First-principles data

We ran r2SCAN+rVV10 on orthorhombic P(010)/cubic CaO(100) and found that its interfacial work of separation is 0.431 J/m^2, its smallest cross-interface atomic separation is 3.19 angstrom and its interface dipole potential step ΔV is 0.565 eV. When a body-centered cubic Nb(110)/orthorhombic perovskite YScO$_3$(100) Schottky contact, lattice match 2 is calculated with r2SCAN+rVV10 with HSE06 band edges (remark: this method failed a lab check: a barrier's change between two metals on one substrate), the Schottky barrier to the conduction band is 1.74 eV and the Schottky barrier to the valence band is 4.56 eV. We ran r2SCAN+rVV10 on face-centered cubic Pt(100)/trigonal CaI$_2$(0001), lattice match 2 (remark: this method failed a lab check: work of separation) and found that its interfacial work of separation is 0.621 J/m^2. We ran r2SCAN+rVV10 on rhombohedral Ni$_3$S$_2$(10$\bar{1}$1)/NaCl-type TbN(100) (remark: this method failed a lab check: work of separation) and found that its interfacial work of separation is 1.43 J/m^2. We ran r2SCAN+rVV10 with HSE06 band edges on Pnma Ru2Si(010) on F-43m ZrCoBi(110) (remark: this method failed a lab check: a barrier's change between two metals on one substrate) and found that its Schottky barrier to the conduction band is 0.419 eV and its Schottky barrier to the valence band is 0.876 eV. When monolayer ScOBr stacked on monolayer MoTe$_2$ is calculated with HSE06 with r2SCAN's spin-orbit shift, the calculated bandgap of MoTe$_2$ is 1.37 eV and the calculated bandgap of ScOBr is 4.83 eV. When amorphous ErYO3 on GaN is calculated with r²SCAN (remark: a learned potential made the glass), the volumetric mass density of the gate dielectric is 6.78 g/cm3 and the insulator's high-frequency relative permittivity ε$_∞$ is 3.76. When I41/amd Sn(110) on Pm-3m YAg(110) is calculated with r2SCAN+rVV10, the interfacial work of separation is 2.07 J/m^2, the smallest cross-interface atomic separation is 2.82 angstrom and the contact potential difference (CPD) is 1.16 eV. We ran r2SCAN+rVV10 with HSE06 band edges on a body-centered cubic Nb(110)/o-Zr$_3$N$_4$(101) Schottky contact (remark: this method failed a lab check: a barrier's change between two metals on one substrate) and found that its Schottky barrier to the conduction band is -0.0617 eV and its Schottky barrier to the valence band is 2.02 eV. When hexagonal Si$_3$N$_4$(10$\bar{1}$0)/cubic BaF$_2$(111) is calculated with r2SCAN+rVV10, the interfacial work of separation is 1.40 J/m^2, the smallest cross-interface atomic separation is 1.66 angstrom and the interface dipole potential step ΔV is 1.47 eV. We ran r2SCAN+rVV10 on Fd-3m ZrMo2(111) on P-3m1 PtTe2(0001) and found that its interfacial work of separation is 2.56 J/m^2, its smallest cross-interface atomic separation is 2.63 angstrom and its contact potential difference (CPD) is -1.53 eV. We ran r²SCAN on hexagonal BaSi$_4$O$_9$ (P$\bar{6}$c2, #188) and found that its magnetic moment is 0.0 μ_B/atom. We ran r2SCAN+rVV10 on rhombohedral KHoS$_2$(10$\bar{1}$1)/cubic La$_2$O$_3$(110) and found that its interfacial work of separation is 0.861 J/m^2, its smallest cross-interface atomic separation is 2.17 angstrom and its interface dipole potential step ΔV is 1.40 eV. When AlAs0.375P0.625/Al0.6875Ga0.3125As on GaAs0.875P0.125(110) is calculated with HSE06 + spin-orbit coupling, the conduction band step from AlAs$_{0.375}$P$_{0.625}$ to Al$_{0.6875}$Ga$_{0.3125}$As is 0.329 eV, the valence band step from Al$_{0.6875}$Ga$_{0.3125}$As to AlAs$_{0.375}$P$_{0.625}$ is -0.449 eV, the calculated bandgap of AlAs$_{0.375}$P$_{0.625}$ is 2.01 eV and the calculated bandgap of Al$_{0.6875}$Ga$_{0.3125}$As is 1.89 eV. When single-layer SnSe$_2$ in contact with HfSiS is calculated with r2SCAN+rVV10, the unrelaxed interfacial cleavage energy is 0.265 J/m^2, the interfacial separation d$_{int}$ is 3.32 angstrom, the WF of the contact is 4.75 eV and the vacuum level shift on adding the 2D layer is 0.505 eV. We ran r2SCAN+rVV10 on trigonal CaSb$_2$O$_6$(10$\bar{1}$2)/tetragonal SrMoO$_4$(001), lattice match 2 and found that its interfacial work of separation is 0.994 J/m^2, its smallest cross-interface atomic separation is 2.06 angstrom and its interface dipole potential step ΔV is 0.658 eV.